GLLB-SC run on Ga3PAs2 (Cm), -2.4% uniaxial strain along [001] (remark: doubtful: the result may have an error that comes from the set-up or the analysis) finished: conduction-band effective mass = 0.09 m_e
r²SCAN run on Al1 In1 O3 (P6₃/mmc), -1% biaxial strain in the (10-10) plane finished: conduction-band effective mass = 0.30 m_e
non-SCC DFTB+LJ (tight binding) run on MoS2, sheet, -1.2% biaxial strain in its plane finished: conduction-band effective mass = 0.61 m_e
PBE+D3(BJ) run on Sb1 Sc1 Se2 Te1 (R3m) finished: conduction-band effective mass = 0.56 m_e
r2SCAN+rVV10 run on WMo3Se3Te5 (P3m1) finished: conduction-band effective mass = 0.66 m_e
r²SCAN run on Mg4 O8 Sn1 Ti1 (F4̄3m) finished: conduction-band effective mass = 0.38 m_e
GGA-PBEsol run on Ba3Sn2TiO9 (P4/mmm) finished: conduction-band effective mass = 0.25 m_e
r²SCAN run on zincblende gallium monophosphide (F4̄3m), on the lattice of AlP finished: conduction-band effective mass = 0.30 m_e; vs measured: unstrained GaP (zincblende, F-43m): electron mass 0.35 m_e (X minimum)
r²SCAN run on Ba3 O9 Ti2 Zr1 (Cmmm), -0.8% biaxial strain in the (001) plane finished: conduction-band effective mass = 0.69 m_e
optB88-vdW run on Zn5S3Se2 (R3m), +4.5% shear strain between [0001] and [1-100] finished: conduction-band effective mass = 0.14 m_e
rev-vdW-DF2 run on B1 Ga1 N2 (P6̄2m), at 0.5 GPa finished: conduction-band effective mass = 0.39 m_e
rVV10 run on O1 S1 Se1 Sn4 Te1 (Pm) (remark: doubtful: the gap is so narrow that the bands may be inverted) finished: conduction-band effective mass = 0.25 m_e
r²SCAN run on θ-aluminum(III) oxide, -3% biaxial strain in the (001) plane finished: conduction-band effective mass = 0.42 m_e
GGA-PBEsol run on hexagonal gadolinium sesquioxide, -1% uniaxial strain along [11-20] (remark: doubtful) finished: conduction-band effective mass = 3.15 m_e
r²SCAN run on Br6 Cs3 Sc1 (Fm3̄m) (remark: doubtful) finished: conduction-band effective mass = 2.14 m_e
r²SCAN run on Al1 Cd1 Cl1 S2 (P2/m), at 3 GPa finished: conduction-band effective mass = 0.30 m_e